DFT results

Hf3Zr3CN5 (space group Pmm2), As substituting for N (site 3 of 5), 1 in 10
functional: r²SCAN
remark: doubtful
substitution energy: 4.50 eV